Relaxed structures from a DFT study of these cases:
- a 2-atom Pd cluster on bare β-Si3N4(0001)
- a single Pd adatom on bare β-Si3N4(0001)
- a 3-atom Pd cluster on bare β-Si3N4(0001)
- a 4-atom Pd cluster on bare β-Si3N4(0001)
- a 5-atom Pd cluster on bare β-Si3N4(0001)
- a 6-atom Pd cluster on bare β-Si3N4(0001)

They can include metastable forms and reference structures, such as a clean host or a free molecule. Learned potentials proposed many of the starting structures, and made any amorphous part.

A slab (H18N60Pd4Si45), relaxed in r2SCAN+rVV10 with the first 60 atoms held:
127
Lattice="13.1581 0 0 -6.5791 11.3953 0 0 0 25.8" pbc="T T F"
H 10.907 0.976 2
H 6.859 1.36 2
H 1.971 1.461 2
H 4.328 4.775 2
H 0.28 5.159 2
H 8.55 5.26 2
H -2.251 8.573 2
H 6.859 8.957 2
H 1.971 9.058 2
H 4.547 1.866 2.36
H -0.658 2.726 2.36
H 9.269 3.005 2.36
H -2.032 5.664 2.36
H 5.922 6.525 2.36
H 2.69 6.803 2.36
H 4.547 9.463 2.36
H -0.657 10.323 2.36
H -3.889 10.601 2.36
N 8.772 0 3.197
Si 10.487 0.212 3.197
Si 7.731 1.379 3.197
Si 1.52 2.207 3.197
N -0.204 2.392 3.197
N 4.609 2.426 3.197
N 8.752 2.779 3.197
N 2.193 3.798 3.197
Si 3.908 4.011 3.197
Si 1.152 5.177 3.197
Si 8.099 6.006 3.197
N -1.97 6.225 3.197
N 6.376 6.19 3.197
N 2.173 6.577 3.197
N -4.386 7.597 3.197
Si -2.672 7.809 3.197
Si 7.731 8.975 3.197
Si 1.52 9.804 3.197
N -0.204 9.989 3.197
N 4.609 10.023 3.197
N -4.406 10.375 3.197
N 4.386 0 4.649
N 10.985 1.02 4.649
N 1.97 1.372 4.649
N 6.782 1.406 4.649
Si 5.059 1.591 4.649
Si -1.152 2.42 4.649
Si 9.251 3.586 4.649
N -2.193 3.798 4.649
N 4.406 4.818 4.649
N 0.203 5.205 4.649
N 8.549 5.171 4.649
Si -1.52 5.39 4.649
Si 5.427 6.218 4.649
Si 2.672 7.384 4.649
N 4.386 7.597 4.649
N -2.173 8.617 4.649
N 1.97 8.969 4.649
N 6.782 9.003 4.649
Si 5.059 9.188 4.649
Si -1.152 10.017 4.649
Si -3.908 11.183 4.649
N 8.793 0.011 6.127
Si 10.518 0.185 6.086
Si 7.748 1.398 6.07
Si 1.48 2.194 6.086
N -0.244 2.345 6.134
N 4.652 2.422 6.109
N 8.735 2.818 6.109
N 2.192 3.775 6.126
Si 3.915 3.986 6.07
Si 1.175 5.193 6.079
Si 8.073 6.012 6.07
N -1.972 6.203 6.095
N 6.35 6.156 6.11
N 2.193 6.586 6.095
N 8.752 7.61 6.127
Si -2.669 7.781 6.079
Si 7.739 9.017 6.086
Si 1.493 9.817 6.079
N -0.222 10.001 6.095
N 4.669 10.011 6.134
N -4.427 10.434 6.133
N 6.807 1.317 7.538
N 4.316 4.841 7.538
N 0.237 5.181 7.494
N 8.613 5.237 7.538
N -2.208 8.598 7.494
N 1.973 9.01 7.494
N 4.393 0.015 7.58
N 10.957 0.98 7.6
N 1.947 1.416 7.6
Si 5.086 1.596 7.626
Si 9.233 3.606 7.626
N 10.949 3.798 7.582
Si -1.489 5.384 7.578
Si 5.418 6.193 7.626
Si 2.661 7.414 7.578
N 4.394 7.584 7.582
N 6.831 9 7.6
Si -1.173 9.994 7.578
Si -1.188 2.419 7.652
Si 5.078 9.158 7.652
Si -3.891 11.214 7.652
Si 7.954 1.429 8.777
Si 1.346 2.443 8.82
Si 3.84 3.792 8.777
Si 7.943 6.175 8.777
Si -5.136 9.008 8.82
Si 3.789 11.339 8.82
N 4.615 2.407 9.023
N 8.766 2.793 9.023
Si 1.088 5.314 9.029
N -1.893 6.232 9.02
N 6.356 6.195 9.023
N 2.129 6.639 9.02
Si -2.519 7.796 9.03
Si 1.432 9.678 9.03
N -0.236 9.921 9.02
N -0.257 2.535 9.099
N 4.513 9.906 9.099
N -4.255 10.35 9.099
N 2.134 11.363 9.249
N 2.195 3.864 9.251
N -4.329 7.563 9.251
Pd 0.006 7.599 9.682
Pd -0.754 4.692 10.114
Pd 2.896 8.398 10.115
Pd -2.133 9.698 10.12

A slab (H18N60Pd4Si45), relaxed in r2SCAN+rVV10 with the first 60 atoms held:
127
Lattice="13.1581 0 0 -6.5791 11.3953 0 0 0 25.8" pbc="T T F"
H 10.907 0.976 2
H 6.859 1.36 2
H 1.971 1.461 2
H 4.328 4.775 2
H 0.28 5.159 2
H 8.55 5.26 2
H -2.251 8.573 2
H 6.859 8.957 2
H 1.971 9.058 2
H 4.547 1.866 2.36
H -0.658 2.726 2.36
H 9.269 3.005 2.36
H -2.032 5.664 2.36
H 5.922 6.525 2.36
H 2.69 6.803 2.36
H 4.547 9.463 2.36
H -0.657 10.323 2.36
H -3.889 10.601 2.36
N 8.772 0 3.197
Si 10.487 0.212 3.197
Si 7.731 1.379 3.197
Si 1.52 2.207 3.197
N -0.204 2.392 3.197
N 4.609 2.426 3.197
N 8.752 2.779 3.197
N 2.193 3.798 3.197
Si 3.908 4.011 3.197
Si 1.152 5.177 3.197
Si 8.099 6.006 3.197
N -1.97 6.225 3.197
N 6.376 6.19 3.197
N 2.173 6.577 3.197
N -4.386 7.597 3.197
Si -2.672 7.809 3.197
Si 7.731 8.975 3.197
Si 1.52 9.804 3.197
N -0.204 9.989 3.197
N 4.609 10.023 3.197
N -4.406 10.375 3.197
N 4.386 0 4.649
N 10.985 1.02 4.649
N 1.97 1.372 4.649
N 6.782 1.406 4.649
Si 5.059 1.591 4.649
Si -1.152 2.42 4.649
Si 9.251 3.586 4.649
N -2.193 3.798 4.649
N 4.406 4.818 4.649
N 0.203 5.205 4.649
N 8.549 5.171 4.649
Si -1.52 5.39 4.649
Si 5.427 6.218 4.649
Si 2.672 7.384 4.649
N 4.386 7.597 4.649
N -2.173 8.617 4.649
N 1.97 8.969 4.649
N 6.782 9.003 4.649
Si 5.059 9.188 4.649
Si -1.152 10.017 4.649
Si -3.908 11.183 4.649
N 8.792 0.006 6.125
Si 10.517 0.18 6.084
Si 7.747 1.395 6.07
Si 1.482 2.201 6.08
N -0.244 2.346 6.131
N 4.653 2.421 6.111
N 8.734 2.817 6.11
N 2.199 3.777 6.114
Si 3.921 3.986 6.071
Si 1.182 5.189 6.072
Si 8.078 6.012 6.072
N -1.96 6.208 6.103
N 6.354 6.154 6.11
N 2.193 6.585 6.092
N 8.76 7.61 6.129
Si -2.663 7.787 6.091
Si 7.738 9.013 6.083
Si 1.489 9.812 6.084
N -0.228 10.004 6.1
N 4.665 10.006 6.134
N -4.43 10.43 6.125
N 6.803 1.308 7.534
N 4.326 4.837 7.544
N 0.245 5.152 7.486
N 8.626 5.241 7.543
N -2.208 8.612 7.523
N 1.953 8.992 7.503
N 4.37 0.019 7.585
N 10.956 0.974 7.598
N 1.954 1.428 7.581
Si 5.08 1.592 7.63
Si -1.187 2.408 7.649
Si 9.232 3.602 7.629
N 10.95 3.791 7.586
Si -1.476 5.371 7.577
Si 5.428 6.194 7.63
Si 2.663 7.403 7.577
N 4.391 7.576 7.587
N 6.825 8.961 7.585
Si -1.191 10.023 7.574
Si 5.08 9.149 7.651
Si -3.919 11.216 7.651
Si 7.952 1.413 8.773
Si 1.349 2.415 8.82
Si 3.847 3.782 8.777
Si 7.969 6.197 8.779
Si -5.138 9.027 8.804
Si 3.79 11.325 8.814
N 4.632 2.406 9.03
N 8.761 2.78 9.019
Si 1.1 5.261 9.018
N -1.846 6.227 9.027
N 6.38 6.213 9.02
N 2.145 6.596 9.008
Si -2.496 7.777 9.032
Si 1.416 9.661 9.039
N -0.247 9.998 9.014
N -0.255 2.512 9.099
N 4.52 9.898 9.095
N -4.351 10.406 9.07
N 2.201 3.832 9.26
N -4.302 7.591 9.267
N 2.137 11.349 9.25
Pd 0.175 7.428 9.767
Pd -0.756 4.612 10.091
Pd 2.845 8.384 10.163
Pd -1.615 9.319 10.415

A slab (H18N60Pd4Si45), relaxed in r2SCAN+rVV10 with the first 60 atoms held:
127
Lattice="13.1581 0 0 -6.5791 11.3953 0 0 0 25.8" pbc="T T F"
H 10.907 0.976 2
H 6.859 1.36 2
H 1.971 1.461 2
H 4.328 4.775 2
H 0.28 5.159 2
H 8.55 5.26 2
H -2.251 8.573 2
H 6.859 8.957 2
H 1.971 9.058 2
H 4.547 1.866 2.36
H -0.658 2.726 2.36
H 9.269 3.005 2.36
H -2.032 5.664 2.36
H 5.922 6.525 2.36
H 2.69 6.803 2.36
H 4.547 9.463 2.36
H -0.657 10.323 2.36
H -3.889 10.601 2.36
N 8.772 0 3.197
Si 10.487 0.212 3.197
Si 7.731 1.379 3.197
Si 1.52 2.207 3.197
N -0.204 2.392 3.197
N 4.609 2.426 3.197
N 8.752 2.779 3.197
N 2.193 3.798 3.197
Si 3.908 4.011 3.197
Si 1.152 5.177 3.197
Si 8.099 6.006 3.197
N -1.97 6.225 3.197
N 6.376 6.19 3.197
N 2.173 6.577 3.197
N -4.386 7.597 3.197
Si -2.672 7.809 3.197
Si 7.731 8.975 3.197
Si 1.52 9.804 3.197
N -0.204 9.989 3.197
N 4.609 10.023 3.197
N -4.406 10.375 3.197
N 4.386 0 4.649
N 10.985 1.02 4.649
N 1.97 1.372 4.649
N 6.782 1.406 4.649
Si 5.059 1.591 4.649
Si -1.152 2.42 4.649
Si 9.251 3.586 4.649
N -2.193 3.798 4.649
N 4.406 4.818 4.649
N 0.203 5.205 4.649
N 8.549 5.171 4.649
Si -1.52 5.39 4.649
Si 5.427 6.218 4.649
Si 2.672 7.384 4.649
N 4.386 7.597 4.649
N -2.173 8.617 4.649
N 1.97 8.969 4.649
N 6.782 9.003 4.649
Si 5.059 9.188 4.649
Si -1.152 10.017 4.649
Si -3.908 11.183 4.649
Si 10.498 0.19 6.071
Si 7.757 1.395 6.077
Si 1.495 2.21 6.073
N -0.228 2.357 6.112
N 4.615 2.409 6.099
N 8.773 2.791 6.098
N 2.179 3.806 6.122
Si 3.91 3.985 6.083
Si 1.162 5.211 6.08
Si 8.072 6.008 6.092
N -1.915 6.21 6.128
N 6.354 6.198 6.1
N 2.15 6.631 6.125
N -4.368 7.599 6.129
Si -2.642 7.779 6.083
Si 7.746 8.99 6.071
Si 1.48 9.798 6.08
N -0.245 9.946 6.131
N 4.654 10.02 6.111
N -4.428 10.413 6.11
N 2.196 11.376 6.117
N 10.898 1.046 7.541
N 2.039 1.438 7.547
N 6.818 1.371 7.491
N 4.354 4.821 7.507
N 8.539 5.194 7.527
N 6.804 8.899 7.538
Si 5.093 1.577 7.577
Si -1.156 2.402 7.633
Si 9.255 3.607 7.58
N -2.185 3.791 7.596
N 0.251 5.159 7.576
Si 5.381 6.223 7.566
Si 2.661 7.418 7.649
N 4.369 7.619 7.582
N -2.225 8.591 7.586
N 1.95 9.024 7.583
Si 5.081 9.192 7.63
Si -1.193 10.008 7.645
Si -3.929 11.194 7.631
N -2.212 11.392 7.587
Si -1.491 5.368 7.653
Si 1.376 2.393 8.779
Si 1.427 5.234 8.805
Si -2.774 7.524 8.804
Si 7.957 8.99 8.776
Si 1.345 10.021 8.816
Si 3.84 11.385 8.774
Si 7.656 1.477 9.034
N -0.21 2.401 9.025
N 4.694 2.436 9.016
N 8.732 2.796 9.013
Si 4.045 3.992 9.013
Si 7.974 5.866 9.042
N 6.316 6.183 9.009
N 4.628 10.009 9.027
N -4.394 10.359 9.018
N -1.986 6.145 9.075
N 2.241 6.6 9.076
N -0.259 10.106 9.095
N 8.775 0.043 9.253
N 2.253 3.794 9.265
N 8.725 7.529 9.263
Pd 6.507 3.564 9.78
Pd 5.831 0.764 10.108
Pd 4.808 5.638 10.345
Pd 8.984 4.381 10.384

A slab (H18N60Pd4Si45), relaxed in r2SCAN+rVV10 with the first 60 atoms held:
127
Lattice="13.1581 0 0 -6.5791 11.3953 0 0 0 25.8" pbc="T T F"
H 10.907 0.976 2
H 6.859 1.36 2
H 1.971 1.461 2
H 4.328 4.775 2
H 0.28 5.159 2
H 8.55 5.26 2
H -2.251 8.573 2
H 6.859 8.957 2
H 1.971 9.058 2
H 4.547 1.866 2.36
H -0.658 2.726 2.36
H 9.269 3.005 2.36
H -2.032 5.664 2.36
H 5.922 6.525 2.36
H 2.69 6.803 2.36
H 4.547 9.463 2.36
H -0.657 10.323 2.36
H -3.889 10.601 2.36
N 8.772 0 3.197
Si 10.487 0.212 3.197
Si 7.731 1.379 3.197
Si 1.52 2.207 3.197
N -0.204 2.392 3.197
N 4.609 2.426 3.197
N 8.752 2.779 3.197
N 2.193 3.798 3.197
Si 3.908 4.011 3.197
Si 1.152 5.177 3.197
Si 8.099 6.006 3.197
N -1.97 6.225 3.197
N 6.376 6.19 3.197
N 2.173 6.577 3.197
N -4.386 7.597 3.197
Si -2.672 7.809 3.197
Si 7.731 8.975 3.197
Si 1.52 9.804 3.197
N -0.204 9.989 3.197
N 4.609 10.023 3.197
N -4.406 10.375 3.197
N 4.386 0 4.649
N 10.985 1.02 4.649
N 1.97 1.372 4.649
N 6.782 1.406 4.649
Si 5.059 1.591 4.649
Si -1.152 2.42 4.649
Si 9.251 3.586 4.649
N -2.193 3.798 4.649
N 4.406 4.818 4.649
N 0.203 5.205 4.649
N 8.549 5.171 4.649
Si -1.52 5.39 4.649
Si 5.427 6.218 4.649
Si 2.672 7.384 4.649
N 4.386 7.597 4.649
N -2.173 8.617 4.649
N 1.97 8.969 4.649
N 6.782 9.003 4.649
Si 5.059 9.188 4.649
Si -1.152 10.017 4.649
Si -3.908 11.183 4.649
Si 10.49 0.187 6.068
Si 7.737 1.389 6.094
Si 1.502 2.208 6.072
N -0.223 2.346 6.108
N 4.628 2.409 6.113
N 8.761 2.788 6.096
N 2.191 3.805 6.118
Si 3.928 3.984 6.093
Si 1.174 5.204 6.066
Si 8.072 6.011 6.086
N -1.924 6.222 6.112
N 6.352 6.186 6.116
N 2.156 6.63 6.124
N -4.382 7.602 6.125
Si -2.657 7.788 6.074
Si 7.741 8.999 6.076
Si 1.478 9.797 6.078
N -0.241 9.957 6.119
N 4.653 10.018 6.113
N -4.419 10.411 6.112
N 2.186 11.378 6.125
N 10.87 1.052 7.532
N 2.032 1.425 7.541
N 6.805 1.367 7.539
Si 9.31 3.611 7.543
N 4.354 4.829 7.522
N 0.242 5.169 7.541
N 8.599 5.195 7.507
N 4.38 0.012 7.611
Si 5.069 1.603 7.636
Si -1.16 2.388 7.622
N -2.147 3.802 7.551
Si -1.489 5.384 7.621
Si 5.391 6.211 7.601
Si 2.666 7.426 7.629
N 4.377 7.616 7.621
N -2.236 8.614 7.551
N 6.803 8.913 7.551
N 1.984 9.032 7.575
Si 5.075 9.206 7.644
Si -1.181 10.014 7.646
Si -3.911 11.192 7.638
Si 10.369 0.018 8.78
Si 1.333 2.339 8.776
Si 1.365 5.19 8.792
Si -2.697 7.569 8.801
Si -5.18 8.996 8.775
Si 1.308 10.018 8.799
Si 7.712 1.556 9.007
N -0.251 2.349 9.032
N 4.668 2.489 9.048
N 8.909 2.772 8.989
Si 3.969 4.021 9.036
Si 8.099 5.92 8.996
N -1.952 6.162 9.048
N 6.435 6.229 8.973
N 4.576 10.032 9.024
N -4.398 10.374 9.025
N 2.199 6.566 9.054
N -0.271 9.974 9.058
N 2.176 3.756 9.23
N 8.711 0.065 9.272
N -4.355 7.556 9.259
Pd 6.438 3.111 10.052
Pd 3.931 5.96 10.219
Pd 8.806 4.26 10.411
Pd 6.345 5.604 10.869

A slab (H18N60Pd4Si45, net moment 2 μB), relaxed in r2SCAN+rVV10 with the first 60 atoms held:
127
Lattice="13.1581 0 0 -6.5791 11.3953 0 0 0 25.8" pbc="T T F"
H 10.907 0.976 2
H 6.859 1.36 2
H 1.971 1.461 2
H 4.328 4.775 2
H 0.28 5.159 2
H 8.55 5.26 2
H -2.251 8.573 2
H 6.859 8.957 2
H 1.971 9.058 2
H 4.547 1.866 2.36
H -0.658 2.726 2.36
H 9.269 3.005 2.36
H -2.032 5.664 2.36
H 5.922 6.525 2.36
H 2.69 6.803 2.36
H 4.547 9.463 2.36
H -0.657 10.323 2.36
H -3.889 10.601 2.36
N 8.772 0 3.197
Si 10.487 0.212 3.197
Si 7.731 1.379 3.197
Si 1.52 2.207 3.197
N -0.204 2.392 3.197
N 4.609 2.426 3.197
N 8.752 2.779 3.197
N 2.193 3.798 3.197
Si 3.908 4.011 3.197
Si 1.152 5.177 3.197
Si 8.099 6.006 3.197
N -1.97 6.225 3.197
N 6.376 6.19 3.197
N 2.173 6.577 3.197
N -4.386 7.597 3.197
Si -2.672 7.809 3.197
Si 7.731 8.975 3.197
Si 1.52 9.804 3.197
N -0.204 9.989 3.197
N 4.609 10.023 3.197
N -4.406 10.375 3.197
N 4.386 0 4.649
N 10.985 1.02 4.649
N 1.97 1.372 4.649
N 6.782 1.406 4.649
Si 5.059 1.591 4.649
Si -1.152 2.42 4.649
Si 9.251 3.586 4.649
N -2.193 3.798 4.649
N 4.406 4.818 4.649
N 0.203 5.205 4.649
N 8.549 5.171 4.649
Si -1.52 5.39 4.649
Si 5.427 6.218 4.649
Si 2.672 7.384 4.649
N 4.386 7.597 4.649
N -2.173 8.617 4.649
N 1.97 8.969 4.649
N 6.782 9.003 4.649
Si 5.059 9.188 4.649
Si -1.152 10.017 4.649
Si -3.908 11.183 4.649
N 8.785 0.006 6.134
Si 10.517 0.191 6.106
Si 7.754 1.405 6.07
Si 1.486 2.192 6.106
N -0.234 2.37 6.109
N 4.652 2.416 6.111
N 8.74 2.821 6.111
N 2.192 3.785 6.134
Si 3.919 3.977 6.07
Si 1.164 5.194 6.072
Si 8.064 6.013 6.07
N -1.931 6.227 6.104
N 6.345 6.159 6.111
N 2.152 6.61 6.104
N 8.761 7.605 6.134
Si -2.663 7.791 6.072
Si 7.734 9.012 6.106
Si 1.499 9.806 6.072
N -0.222 9.954 6.104
N 4.644 10.008 6.108
N -4.41 10.413 6.108
N 4.434 0.011 7.545
N 6.833 1.358 7.545
N 10.931 3.835 7.545
N 4.338 4.798 7.545
N 0.229 5.132 7.537
N 8.565 5.239 7.545
N 4.371 7.55 7.545
N -2.25 8.631 7.537
N 2.02 9.028 7.537
N 10.973 1.014 7.594
N 1.971 1.385 7.594
Si 5.108 1.588 7.627
Si -1.207 2.466 7.58
Si 9.229 3.63 7.627
Si -1.502 5.403 7.628
Si 5.4 6.177 7.627
Si 2.651 7.393 7.628
N 6.793 8.996 7.594
Si 5.047 9.117 7.58
Si -1.15 9.995 7.628
Si -3.84 11.207 7.58
Si 7.961 1.486 8.801
Si 3.885 3.758 8.801
Si 1.385 5.226 8.78
Si 7.89 6.152 8.801
Si -2.746 7.583 8.78
Si 1.36 9.982 8.78
N -0.221 2.65 8.942
N 4.395 9.88 8.942
N -4.174 10.262 8.941
Si 10.502 0.082 8.967
Si 1.398 2.258 8.968
N 4.648 2.37 9.044
N 8.782 2.841 9.043
N -1.956 6.21 9.027
N 6.307 6.186 9.044
N 2.179 6.596 9.027
Si 7.836 9.055 8.968
N -0.224 9.984 9.027
N 8.762 0.034 9.267
N 2.227 3.789 9.268
N 8.747 7.572 9.268
Pd -0.088 1.503 10.626
Pd 5.325 10.57 10.622
Pd -5.233 10.724 10.624
Pd 0.001 0 12.664

A slab (H18N60Pd4Si45), relaxed in r2SCAN+rVV10 with the first 60 atoms held:
127
Lattice="13.1581 0 0 -6.5791 11.3953 0 0 0 25.8" pbc="T T F"
H 10.907 0.976 2
H 6.859 1.36 2
H 1.971 1.461 2
H 4.328 4.775 2
H 0.28 5.159 2
H 8.55 5.26 2
H -2.251 8.573 2
H 6.859 8.957 2
H 1.971 9.058 2
H 4.547 1.866 2.36
H -0.658 2.726 2.36
H 9.269 3.005 2.36
H -2.032 5.664 2.36
H 5.922 6.525 2.36
H 2.69 6.803 2.36
H 4.547 9.463 2.36
H -0.657 10.323 2.36
H -3.889 10.601 2.36
N 8.772 0 3.197
Si 10.487 0.212 3.197
Si 7.731 1.379 3.197
Si 1.52 2.207 3.197
N -0.204 2.392 3.197
N 4.609 2.426 3.197
N 8.752 2.779 3.197
N 2.193 3.798 3.197
Si 3.908 4.011 3.197
Si 1.152 5.177 3.197
Si 8.099 6.006 3.197
N -1.97 6.225 3.197
N 6.376 6.19 3.197
N 2.173 6.577 3.197
N -4.386 7.597 3.197
Si -2.672 7.809 3.197
Si 7.731 8.975 3.197
Si 1.52 9.804 3.197
N -0.204 9.989 3.197
N 4.609 10.023 3.197
N -4.406 10.375 3.197
N 4.386 0 4.649
N 10.985 1.02 4.649
N 1.97 1.372 4.649
N 6.782 1.406 4.649
Si 5.059 1.591 4.649
Si -1.152 2.42 4.649
Si 9.251 3.586 4.649
N -2.193 3.798 4.649
N 4.406 4.818 4.649
N 0.203 5.205 4.649
N 8.549 5.171 4.649
Si -1.52 5.39 4.649
Si 5.427 6.218 4.649
Si 2.672 7.384 4.649
N 4.386 7.597 4.649
N -2.173 8.617 4.649
N 1.97 8.969 4.649
N 6.782 9.003 4.649
Si 5.059 9.188 4.649
Si -1.152 10.017 4.649
Si -3.908 11.183 4.649
N 8.761 0.004 6.123
Si 10.485 0.188 6.09
Si 7.743 1.412 6.081
Si 1.499 2.228 6.068
N -0.225 2.38 6.102
N 4.67 2.41 6.125
N 8.735 2.832 6.121
N 2.205 3.811 6.105
Si 3.934 3.973 6.075
Si 1.166 5.197 6.069
Si 8.068 6.012 6.074
N 6.344 6.14 6.115
N -1.918 6.229 6.115
N 2.139 6.621 6.108
N -4.386 7.599 6.133
Si -2.658 7.796 6.082
Si 7.744 9.008 6.101
Si 1.491 9.802 6.074
N -0.231 9.951 6.113
N 4.616 10.007 6.092
N -4.406 10.413 6.112
N 10.944 1.004 7.543
N 2.053 1.466 7.509
N 0.233 5.086 7.546
N 4.367 7.546 7.549
N 2.049 9.031 7.539
N 6.79 8.958 7.533
Si 5.059 9.114 7.529
N 6.843 1.337 7.572
Si -1.204 2.419 7.577
Si 9.235 3.634 7.646
N 10.953 3.815 7.578
N 4.33 4.791 7.567
N 8.576 5.26 7.565
Si -1.494 5.387 7.633
Si 5.398 6.175 7.629
Si 2.65 7.39 7.627
N -2.263 8.655 7.563
Si -1.141 10.012 7.649
Si -3.909 11.231 7.606
N -2.186 11.388 7.619
Si 5.106 1.57 7.659
Si 8.022 1.46 8.806
Si 3.848 3.726 8.802
Si 1.383 5.204 8.785
Si 7.908 6.213 8.802
Si -2.72 7.578 8.787
Si 1.434 10.016 8.785
Si 1.364 2.204 8.882
Si 10.692 0.116 9.012
N -0.269 2.342 8.993
N -1.924 6.21 9.033
N 6.316 6.244 9.049
N 2.195 6.565 9.024
N 4.475 9.876 8.959
N -0.156 10.022 9.015
N -4.605 10.588 9.009
N 4.648 2.369 9.069
N 8.771 2.853 9.055
Si 7.665 9.177 9.056
N 8.886 0.036 9.286
N 2.169 3.731 9.277
N -4.377 7.635 9.291
Pd 0.019 0.281 9.693
Pd 5.722 8.926 10.268
Pd 8.066 8.486 11.253
Pd 6.678 10.504 12.039

A slab (H18N60Pd4Si45), relaxed in PBEsol with the first 60 atoms held:
127
Lattice="13.1581 0 0 -6.5791 11.3953 0 0 0 25.8" pbc="T T F"
H 10.907 0.976 2
H 6.859 1.36 2
H 1.971 1.461 2
H 4.328 4.775 2
H 0.28 5.159 2
H 8.55 5.26 2
H -2.251 8.573 2
H 6.859 8.957 2
H 1.971 9.058 2
H 4.547 1.866 2.36
H -0.658 2.726 2.36
H 9.269 3.005 2.36
H -2.032 5.664 2.36
H 5.922 6.525 2.36
H 2.69 6.803 2.36
H 4.547 9.463 2.36
H -0.657 10.323 2.36
H -3.889 10.601 2.36
N 8.772 0 3.197
Si 10.487 0.212 3.197
Si 7.731 1.379 3.197
Si 1.52 2.207 3.197
N -0.204 2.392 3.197
N 4.609 2.426 3.197
N 8.752 2.779 3.197
N 2.193 3.798 3.197
Si 3.908 4.011 3.197
Si 1.152 5.177 3.197
Si 8.099 6.006 3.197
N -1.97 6.225 3.197
N 6.376 6.19 3.197
N 2.173 6.577 3.197
N -4.386 7.597 3.197
Si -2.672 7.809 3.197
Si 7.731 8.975 3.197
Si 1.52 9.804 3.197
N -0.204 9.989 3.197
N 4.609 10.023 3.197
N -4.406 10.375 3.197
N 4.386 0 4.649
N 10.985 1.02 4.649
N 1.97 1.372 4.649
N 6.782 1.406 4.649
Si 5.059 1.591 4.649
Si -1.152 2.42 4.649
Si 9.251 3.586 4.649
N -2.193 3.798 4.649
N 4.406 4.818 4.649
N 0.203 5.205 4.649
N 8.549 5.171 4.649
Si -1.52 5.39 4.649
Si 5.427 6.218 4.649
Si 2.672 7.384 4.649
N 4.386 7.597 4.649
N -2.173 8.617 4.649
N 1.97 8.969 4.649
N 6.782 9.003 4.649
Si 5.059 9.188 4.649
Si -1.152 10.017 4.649
Si -3.908 11.183 4.649
N 8.795 0.008 6.141
Si 10.522 0.184 6.096
Si 7.743 1.392 6.077
Si 1.483 2.197 6.09
N -0.245 2.341 6.14
N 4.654 2.422 6.116
N 8.732 2.814 6.114
N 2.202 3.774 6.124
Si 3.923 3.99 6.079
Si 1.185 5.187 6.074
Si 8.085 6.01 6.081
N -1.957 6.208 6.113
N 6.359 6.151 6.113
N 2.197 6.583 6.098
N 8.76 7.612 6.145
Si -2.66 7.79 6.102
Si 7.732 9.013 6.093
Si 1.49 9.813 6.088
N -0.229 10.01 6.106
N 4.668 10.005 6.142
N -4.435 10.433 6.131
N 6.793 1.302 7.54
N 0.253 5.147 7.489
N -2.205 8.614 7.54
N 1.945 8.989 7.506
N 4.362 0.021 7.588
N 10.972 0.963 7.621
N 1.943 1.423 7.599
Si 5.07 1.597 7.638
Si 9.229 3.589 7.637
N 10.947 3.789 7.587
N 4.33 4.844 7.553
N 8.636 5.235 7.552
Si -1.468 5.373 7.597
Si 5.441 6.196 7.637
Si 2.658 7.399 7.593
N 4.391 7.569 7.585
N 6.819 8.962 7.601
Si -1.189 10.031 7.587
Si -1.18 2.412 7.662
Si 5.071 9.146 7.662
Si -3.925 11.207 7.665
Si 7.947 1.4 8.783
Si 1.357 2.426 8.843
Si 3.847 3.783 8.787
Si 7.979 6.201 8.787
Si -5.124 9.015 8.814
Si 3.77 11.316 8.834
N 8.771 2.767 9.039
Si 1.087 5.254 9.039
N 6.384 6.226 9.041
N 2.132 6.606 9.042
N -0.25 10.024 9.04
N 4.627 2.398 9.055
N -0.258 2.549 9.135
N -1.806 6.236 9.068
Si -2.475 7.792 9.065
Si 1.415 9.636 9.06
N 4.482 9.864 9.128
N -4.343 10.402 9.099
N 2.207 3.845 9.297
N -4.281 7.584 9.299
N 2.119 11.335 9.286
Pd 0.191 7.416 9.768
Pd -0.805 4.554 10.02
Pd 2.932 8.376 10.087
Pd -1.553 9.313 10.438
